Task: estimate the r²SCAN result for Sr2Ru2O7 (Fd-3m).
Answer: bulk modulus B 162 GPa

Task: estimate the r2SCAN+rVV10 result for monoclinic C8H14N2O7S2 (P2/c, No. 13).
Answer: formation energy from the elements -0.40 eV per atom

Task: estimate the r2SCAN+rVV10 result for C19H24Cl2N2O9 (P1).
Answer: E_above_hull 503 meV per atom, cohesive energy per atom 4.44 eV per atom and mass density 1.57 g/cm^3

Task: estimate the r²SCAN result for Ba5Al5Sb (P-6m2).
Answer: Ba 5d contribution to N(EF) in states per eV per Ba atom 0.25, Al 3p contribution to N(EF) in states per eV per Al atom 0.13, Sb 5s contribution to N(EF) in states per eV per Sb atom 0.004 and Sb 5p contribution to N(EF) in states per eV per Sb atom 0.026